At the B3LYP-D4/C-PCM level, the intermediate in the aqueous oxidation of the Si-Ge bond of Si(GeH3)(OH)F-GeH3 (a cluster model of SiGe) by peracetic acid (3 further explicit waters, etchant at 1 mol/L, multistep oxidation; at this point: adduct) shows a Si-Ge distance (bond to the leaving group) of 2.415 Å.
According to B3LYP-D4/C-PCM, the third transition state in the aqueous cleavage of the Si-Ge bond of Si(OH)2F-GeH3 (a cluster model of SiGe) by OH⁻ (3 further explicit waters, etchant at 1 mol/L, associative path; at this point: H transfer) has a Si-Ge distance (bond to the leaving group) of 4.104 Å and a magnitude of the imaginary frequency of 1365 cm-1.